Relaxed structures from a DFT study of interstitial Ni at the perfect screw dislocation in GaP (F-43m)

They can include metastable forms and reference structures, such as a clean host or a free molecule. Learned potentials proposed many of the starting structures, and made any amorphous part.

The defect in the dipole's cell (Ga288NiP288), relaxed in r2SCAN:
577
Lattice="20.4179 -18.8984 1.9269 19.8643 18.8984 -1.9277 0 0 15.4207" pbc="T T T"
Ga 28.949 9.823 -0.935
P 13.315 8.994 -0.71
P 26.712 9.076 -0.725
P 24.48 5.947 -0.553
Ga 13.307 6.635 -0.648
Ga 15.539 9.792 -0.555
Ga 24.455 13.026 -0.565
P 17.796 5.886 -0.483
Ga 20.017 6.695 -0.472
P 20.012 9.055 -0.499
Ga 22.236 9.861 -0.542
P 15.54 12.153 -0.503
P 22.229 12.223 -0.472
Ga 17.819 3.529 -0.353
Ga 17.759 12.959 -0.425
P 17.74 15.319 -0.267
Ga 19.95 16.14 -0.256
P 19.874 18.495 0
P 30.439 -0.716 0.145
P 36.948 -0.436 0.058
Ga 32.556 0.313 0.141
Ga 39.149 0.388 0.053
Ga 5.568 0.463 0.105
Ga 13.567 -2.845 0.361
Ga 26.884 -2.651 0.352
P 5.479 2.812 0.373
Ga 34.609 3.478 0.439
P 32.386 2.65 0.592
Ga 7.702 3.569 0.606
Ga 11.347 -6.06 0.743
P 11.388 -3.74 0.661
P 7.704 5.942 0.701
P 29.239 -6.607 0.756
Ga 30.093 6.654 0.868
P 30.084 9.021 0.943
P 9.944 9.065 0.927
Ga 9.934 6.694 1.015
P 9.089 -6.713 1.077
Ga 31.445 -5.827 1.219
Ga 27.831 3.591 1.229
P 27.846 5.936 1.151
Ga 12.191 9.785 1.178
Ga 25.594 9.87 1.239
P 12.232 2.681 1.287
P 14.439 5.855 1.32
P 25.593 12.238 1.317
P 31.444 -3.454 1.419
Ga 16.664 6.656 1.422
Ga 23.361 6.725 1.387
P 16.662 9.016 1.385
P 23.361 9.085 1.369
Ga 18.884 9.823 1.431
Ga 14.427 12.934 1.424
P 4.558 -3.506 1.534
Ga 6.767 -2.666 1.46
P 10.295 -0.555 1.501
P 25.604 2.813 1.492
Ga 14.448 3.494 1.46
P 21.138 5.918 1.462
P 18.878 12.183 1.494
Ga 21.097 12.993 1.481
P 18.939 2.741 1.607
Ga 21.153 3.558 1.585
P 21.067 15.352 1.642
Ga 33.675 -2.796 1.65
Ni 29.686 -1.986 1.711
Ga 12.431 0.355 1.836
Ga 25.58 0.465 1.817
P 16.806 -0.437 1.935
P 23.405 -0.374 1.871
Ga 2.202 0.423 1.942
Ga 19.009 0.387 1.876
P 33.651 -0.444 2.049
P 6.685 -0.326 2.012
Ga 35.854 0.37 2.035
P 19.231 -16.153 2.22
Ga 21.447 -15.332 2.227
P 21.325 -3.543 2.17
Ga 16.872 -2.794 2.173
Ga 23.54 -2.726 2.188
P 19.145 -6.715 2.336
Ga 21.367 -5.903 2.331
P 14.661 -3.611 2.307
P 35.755 2.721 2.324
Ga 4.367 3.594 2.313
P 21.426 -12.97 2.352
Ga 16.945 -12.248 2.403
Ga 23.649 -12.157 2.419
P 16.934 -9.886 2.445
P 23.651 -9.79 2.44
Ga 19.16 -9.076 2.392
Ga 14.676 -5.971 2.439
P 28.086 -3.365 2.354
P 14.717 -13.056 2.5
P 25.891 -6.593 2.476
Ga 10.191 -2.806 2.498
Ga 25.878 -8.964 2.561
Ga 28.135 -5.757 2.61
P 8.822 2.889 2.618
Ga 31.209 3.415 2.62
Ga 12.457 -9.123 2.655
P 12.456 -6.766 2.667
P 31.21 5.802 2.728
Ga 8.741 0.568 2.896
Ga 28.953 9.833 2.919
Ga 28.878 0.088 2.978
P 28.996 2.559 2.978
P 11.078 5.878 3.01
P 32.627 -6.761 3.103
Ga 7.964 -5.871 3.064
Ga 11.073 3.505 3.111
Ga 26.721 6.701 3.121
P 26.719 9.067 3.131
P 7.985 -3.493 3.227
Ga 13.312 6.64 3.211
P 13.311 9 3.151
P 24.483 5.945 3.304
Ga 15.538 9.789 3.302
Ga 22.23 9.857 3.313
Ga 24.451 13.019 3.285
P 15.579 2.702 3.446
Ga 24.485 3.589 3.424
P 17.785 5.877 3.372
Ga 20.008 6.689 3.383
P 20.006 9.049 3.356
P 15.542 12.15 3.357
P 22.225 12.217 3.382
Ga 17.761 12.961 3.436
P 34.859 -3.607 3.527
Ga 3.413 -2.726 3.521
P 22.273 2.775 3.527
Ga 17.801 3.516 3.502
Ga 37.062 -2.791 3.617
Ga 30.858 -2.699 3.582
P 17.748 15.32 3.602
Ga 19.953 16.143 3.611
P 20.13 -0.409 3.817
P 26.715 -0.367 3.759
Ga 15.613 0.355 3.803
Ga 22.319 0.42 3.779
P 13.368 -0.462 3.909
P 3.267 -0.379 3.852
P 37.019 -0.435 3.889
Ga 5.446 0.429 3.926
Ga 39.208 0.392 3.898
P 19.871 18.497 3.887
P 22.571 -16.119 4.132
P 17.993 -3.587 4.11
Ga 20.203 -2.765 4.07
Ga 32.646 0.393 4.066
Ga 18.109 -15.369 4.181
P 24.668 -3.521 4.178
Ga 13.512 -2.813 4.213
Ga 26.872 -2.692 4.197
P 5.488 2.801 4.23
P 18.078 -13.01 4.31
Ga 20.301 -12.202 4.288
P 20.286 -9.842 4.321
P 22.495 -6.677 4.283
Ga 18.022 -5.946 4.258
Ga 34.622 3.51 4.308
P 24.767 -12.944 4.353
Ga 15.807 -9.122 4.389
Ga 22.511 -9.036 4.351
P 15.802 -6.76 4.35
Ga 24.721 -5.874 4.362
Ga 13.581 -12.298 4.472
Ga 26.99 -12.15 4.518
P 13.583 -9.935 4.533
P 26.993 -9.788 4.513
P 11.27 -3.519 4.496
P 30.537 -0.533 4.546
P 32.402 2.711 4.483
Ga 7.689 3.679 4.501
P 29.246 -6.663 4.624
Ga 11.295 -5.915 4.591
P 7.684 6.009 4.571
Ga 29.23 -9.031 4.727
Ga 30.076 6.629 4.707
P 30.078 9.003 4.788
P 9.946 9.053 4.791
P 9.08 -6.693 4.936
Ga 9.937 6.691 4.871
Ga 31.521 -6.116 5.037
Ga 27.872 3.415 5.014
P 27.861 5.821 4.973
Ga 12.197 9.746 5.07
Ga 25.585 9.868 5.084
P 12.217 2.633 5.173
P 14.429 5.838 5.182
Ga 23.355 6.721 5.238
P 16.658 9.01 5.243
P 23.355 9.081 5.222
P 25.579 12.229 5.171
Ga 6.784 -2.702 5.289
P 25.611 2.782 5.339
Ga 14.439 3.469 5.328
P 21.133 5.917 5.315
Ga 16.657 6.647 5.28
Ga 18.882 9.82 5.287
Ga 14.428 12.906 5.292
Ga 21.101 12.996 5.337
P 31.697 -3.82 5.35
P 4.563 -3.519 5.383
Ga 21.147 3.559 5.436
P 18.88 12.182 5.352
Ga 33.839 -2.843 5.52
Ga 8.709 0.526 5.515
P 18.934 2.74 5.457
P 21.079 15.357 5.501
P 16.799 -0.445 5.726
P 23.426 -0.378 5.732
Ga 18.992 0.384 5.694
Ga 25.626 0.443 5.652
P 6.575 -0.374 5.801
Ga 2.208 0.422 5.839
P 33.82 -0.487 5.853
Ga 12.34 0.318 5.906
Ga 35.966 0.368 5.868
P 21.322 -3.545 6.031
Ga 16.857 -2.8 6.008
P 19.241 -16.152 6.074
Ga 21.453 -15.337 6.08
P 14.65 -3.621 6.127
Ga 23.535 -2.726 6.052
P 21.427 -12.977 6.207
Ga 19.161 -9.073 6.249
P 19.143 -6.713 6.196
Ga 21.365 -5.904 6.189
P 35.771 2.71 6.174
Ga 4.364 3.589 6.156
Ga 16.952 -12.235 6.26
Ga 23.648 -12.17 6.276
P 16.936 -9.877 6.306
P 23.637 -9.81 6.295
P 25.859 -6.656 6.33
Ga 14.671 -5.981 6.277
P 28.104 -3.514 6.274
P 14.727 -13.034 6.369
Ga 25.866 -9.017 6.415
P 8.817 2.767 6.411
Ga 12.448 -9.133 6.475
P 12.445 -6.771 6.461
Ga 28.097 -5.875 6.49
Ga 31.192 3.482 6.521
Ga 10.189 -2.9 6.565
P 31.21 5.853 6.59
P 30.5 -0.606 6.784
Ga 28.946 9.815 6.766
Ga 7.944 -5.886 6.929
P 10.281 -0.573 6.906
Ga 11.035 3.505 6.944
P 11.064 5.872 6.867
Ga 26.718 6.686 6.921
P 32.629 -6.813 7.023
Ga 30.33 -2.935 6.982
P 28.962 2.729 6.977
P 13.315 8.977 7.028
P 26.714 9.053 6.959
P 7.945 -3.521 7.112
P 24.482 5.934 7.146
Ga 13.307 6.621 7.077
Ga 24.455 13.027 7.142
P 17.793 5.886 7.229
Ga 20.014 6.694 7.238
P 20.01 9.054 7.213
Ga 15.54 9.778 7.165
Ga 22.234 9.862 7.166
P 15.54 12.138 7.226
P 22.228 12.223 7.24
P 15.605 2.707 7.309
Ga 24.491 3.578 7.269
Ga 17.759 12.953 7.295
P 34.889 -3.636 7.435
Ga 3.427 -2.718 7.375
P 22.269 2.773 7.374
Ga 17.815 3.528 7.357
Ga 37.076 -2.796 7.497
P 17.753 15.311 7.472
Ga 19.957 16.137 7.471
P 26.686 -0.39 7.607
Ga 22.279 0.418 7.609
P 13.628 -0.489 7.745
P 3.353 -0.368 7.723
P 20.08 -0.407 7.663
Ga 32.542 0.3 7.712
Ga 15.776 0.364 7.653
P 19.869 18.491 7.735
P 36.984 -0.444 7.79
Ga 39.173 0.387 7.781
Ga 5.567 0.461 7.822
Ga 20.172 -2.762 7.913
Ga 28.806 0.529 7.942
P 22.567 -16.119 7.994
Ga 18.117 -15.367 8.037
P 17.965 -3.581 7.959
P 24.674 -3.521 8.026
Ga 20.302 -12.205 8.143
P 22.491 -6.682 8.138
Ga 18.01 -5.941 8.112
Ga 13.564 -2.847 8.069
Ga 26.901 -2.721 8.088
P 5.478 2.809 8.088
Ga 34.596 3.47 8.149
P 18.081 -13.011 8.164
P 24.765 -12.949 8.214
P 20.286 -9.846 8.176
Ga 15.802 -9.109 8.246
Ga 22.509 -9.04 8.207
P 15.789 -6.747 8.207
Ga 24.715 -5.877 8.213
Ga 13.579 -12.26 8.332
P 32.374 2.633 8.31
Ga 7.701 3.564 8.32
Ga 26.983 -12.144 8.405
P 13.57 -9.893 8.39
P 26.985 -9.791 8.386
P 11.386 -3.743 8.369
P 7.702 5.936 8.418
P 29.225 -6.687 8.494
Ga 11.345 -6.064 8.451
Ga 29.228 -9.05 8.596
Ga 30.082 6.673 8.573
Ga 9.934 6.682 8.735
P 9.94 9.05 8.655
P 30.083 9.037 8.652
P 9.087 -6.719 8.782
P 27.829 5.982 8.846
Ga 31.462 -5.985 8.881
P 31.486 -3.625 8.93
Ga 27.83 3.65 8.89
Ga 12.179 9.795 8.908
Ga 25.596 9.867 8.927
P 12.232 2.681 9
P 14.439 5.855 9.045
P 25.596 12.236 9.016
Ga 16.665 6.653 9.139
Ga 23.363 6.725 9.083
P 16.662 9.014 9.106
P 23.363 9.084 9.072
Ga 18.885 9.821 9.146
Ga 14.404 12.932 9.138
P 4.559 -3.506 9.246
Ga 6.768 -2.666 9.171
P 10.296 -0.556 9.21
P 25.616 2.794 9.185
Ga 14.448 3.493 9.178
P 21.14 5.917 9.168
P 18.877 12.18 9.213
Ga 21.097 12.991 9.195
Ga 33.693 -2.826 9.316
P 18.938 2.74 9.316
Ga 21.152 3.557 9.288
P 21.07 15.349 9.365
Ga 12.433 0.354 9.547
Ga 25.54 0.424 9.469
P 16.8 -0.438 9.645
P 23.362 -0.381 9.567
Ga 19 0.387 9.587
P 33.544 -0.485 9.684
P 6.687 -0.326 9.726
Ga 35.778 0.342 9.717
Ga 2.198 0.421 9.667
P 19.235 -16.155 9.935
Ga 21.448 -15.336 9.941
P 21.29 -3.554 9.866
Ga 16.867 -2.795 9.881
Ga 23.491 -2.73 9.871
P 19.135 -6.722 10.046
Ga 21.354 -5.91 10.039
P 14.658 -3.609 10.016
P 35.735 2.695 10.028
Ga 4.366 3.592 10.028
P 21.42 -12.977 10.065
Ga 16.941 -12.253 10.113
Ga 23.641 -12.171 10.132
Ga 19.154 -9.082 10.102
Ga 14.676 -5.969 10.149
P 28.086 -3.492 10.133
P 14.715 -13.061 10.211
P 16.93 -9.89 10.156
P 23.633 -9.809 10.152
P 25.848 -6.644 10.187
Ga 10.193 -2.806 10.207
Ga 25.857 -9.001 10.274
Ga 28.081 -5.853 10.34
P 8.825 2.89 10.333
Ga 31.212 3.487 10.342
Ga 12.457 -9.116 10.365
P 12.456 -6.76 10.377
P 31.223 5.856 10.435
Ga 28.823 0.529 10.463
Ga 8.745 0.568 10.608
Ga 28.955 9.848 10.627
P 11.08 5.88 10.729
Ga 7.966 -5.872 10.77
Ga 30.349 -2.854 10.768
P 28.956 2.855 10.776
Ga 11.076 3.506 10.827
Ga 26.702 6.753 10.809
P 26.713 9.104 10.834
P 32.593 -6.744 10.854
P 7.989 -3.494 10.935
Ga 13.308 6.657 10.931
P 13.302 9.026 10.879
P 24.482 5.953 11.003
Ga 15.534 9.801 11.016
Ga 22.237 9.853 11.021
Ga 24.457 13.012 10.992
Ga 24.485 3.595 11.096
P 17.791 5.875 11.084
Ga 20.014 6.686 11.092
P 20.012 9.047 11.067
P 15.525 12.161 11.074
P 22.231 12.213 11.091
Ga 17.748 12.964 11.148
P 34.803 -3.609 11.244
Ga 3.416 -2.728 11.237
P 15.584 2.7 11.16
P 22.274 2.779 11.231
Ga 17.806 3.514 11.214
Ga 37.017 -2.797 11.331
P 17.717 15.324 11.313
Ga 19.932 16.142 11.322
P 26.75 -0.309 11.378
P 20.123 -0.407 11.529
Ga 15.616 0.354 11.518
Ga 22.309 0.424 11.48
P 13.371 -0.459 11.622
P 3.271 -0.381 11.569
P 36.936 -0.442 11.601
Ga 5.449 0.43 11.64
Ga 39.15 0.383 11.613
P 19.851 18.497 11.588
P 30.302 -0.726 11.745
Ga 32.438 0.257 11.728
P 22.57 -16.121 11.848
P 17.987 -3.586 11.819
P 24.609 -3.502 11.841
Ga 20.192 -2.763 11.775
Ga 18.093 -15.385 11.89
Ga 13.516 -2.81 11.925
Ga 26.792 -2.652 11.852
P 5.491 2.804 11.943
P 18.069 -13.023 12.02
Ga 20.292 -12.209 12.001
P 20.28 -9.847 12.033
P 22.486 -6.675 11.993
Ga 18.022 -5.945 11.97
Ga 34.584 3.464 12.008
P 24.764 -12.946 12.067
Ga 15.813 -9.115 12.1
Ga 22.505 -9.036 12.063
P 15.804 -6.755 12.061
Ga 24.707 -5.856 12.063
Ga 13.592 -12.276 12.18
Ga 26.987 -12.151 12.234
P 13.591 -9.918 12.245
P 26.986 -9.791 12.229
P 11.274 -3.513 12.207
P 32.36 2.63 12.159
Ga 7.693 3.685 12.214
P 29.222 -6.669 12.339
Ga 11.299 -5.908 12.301
P 7.689 6.018 12.284
Ga 30.088 6.669 12.42
Ga 29.22 -9.033 12.451
P 30.085 9.033 12.502
P 9.945 9.074 12.505
P 9.082 -6.682 12.646
Ga 9.94 6.706 12.586
Ga 27.801 3.626 12.708
P 27.835 5.97 12.7
Ga 31.456 -5.986 12.77
P 31.477 -3.654 12.783
Ga 12.177 9.83 12.779
Ga 25.586 9.873 12.803
P 12.221 2.634 12.885
P 14.434 5.841 12.889
Ga 23.36 6.722 12.945
P 23.359 9.081 12.933
P 25.581 12.233 12.886
Ga 6.79 -2.703 12.998
P 25.6 2.835 13.038
Ga 14.442 3.471 13.038
P 21.138 5.917 13.026
Ga 16.661 6.65 12.989
P 16.661 9.014 12.95
Ga 18.886 9.822 12.995
Ga 14.402 12.944 13
Ga 21.103 12.995 13.043
P 4.571 -3.524 13.094
Ga 21.154 3.559 13.143
P 18.881 12.184 13.056
Ga 33.663 -2.837 13.188
Ga 8.714 0.528 13.226
P 18.94 2.74 13.169
P 21.077 15.357 13.202
Ga 25.637 0.492 13.278
P 16.807 -0.444 13.441
P 23.444 -0.359 13.424
Ga 19.001 0.384 13.411
P 6.581 -0.374 13.51
Ga 2.195 0.423 13.544
P 33.646 -0.487 13.574
Ga 12.343 0.319 13.619
Ga 35.839 0.345 13.58
P 21.312 -3.539 13.736
Ga 16.865 -2.798 13.724
Ga 23.519 -2.711 13.739
P 19.228 -16.158 13.785
Ga 21.444 -15.339 13.792
P 14.657 -3.616 13.841
P 27.959 -3.374 13.845
Ga 29.989 -2.149 13.763
P 21.425 -12.976 13.918
P 19.144 -6.715 13.908
Ga 21.365 -5.899 13.901
P 35.746 2.698 13.879
Ga 4.364 3.596 13.865
Ga 16.938 -12.253 13.97
Ga 23.649 -12.158 13.987
P 16.933 -9.888 14.016
P 23.645 -9.793 14.005
Ga 19.157 -9.077 13.961
P 25.873 -6.603 14.033
Ga 14.677 -5.974 13.989
P 14.712 -13.064 14.073
Ga 25.875 -8.978 14.123
P 8.82 2.77 14.12
Ga 12.457 -9.117 14.186
P 12.451 -6.757 14.173
Ga 28.11 -5.768 14.165
Ga 31.256 3.492 14.179
Ga 10.192 -2.898 14.277
P 31.223 5.861 14.291
Ga 7.947 -5.883 14.643
P 10.283 -0.572 14.618
P 28.967 2.911 14.604
P 11.067 5.878 14.574
P 32.582 -6.703 14.749
Ga 11.037 3.509 14.654
Ga 26.709 6.719 14.675
P 7.948 -3.519 14.824
P 15.609 2.706 15.017
Ga 24.482 3.593 14.98
P 34.792 -3.599 15.116
Ga 3.427 -2.72 15.079
Ga 28.739 0.694 15.079
P 22.271 2.777 15.09
Ga 37.008 -2.792 15.193
P 26.681 -0.301 15.306
Ga 22.312 0.422 15.323
P 3.353 -0.368 15.422
P 20.106 -0.402 15.378
Ga 15.779 0.363 15.365
P 13.63 -0.488 15.458
Ga 20.191 -2.757 15.635
P 22.566 -16.116 15.703
Ga 18.099 -15.378 15.744
P 17.98 -3.576 15.676
P 24.665 -3.481 15.712
P 22.506 -6.664 15.849
Ga 18.016 -5.937 15.825
P 18.075 -13.018 15.874
P 24.771 -12.938 15.922
Ga 20.298 -12.204 15.853
P 20.291 -9.842 15.887
Ga 22.516 -9.026 15.918
P 15.794 -6.743 15.918
Ga 24.732 -5.842 15.924
Ga 13.59 -12.255 16.034
Ga 15.807 -9.106 15.956
Ga 26.989 -12.121 16.113
P 13.576 -9.889 16.098
P 26.996 -9.759 16.092
Ga 29.232 -8.989 16.294
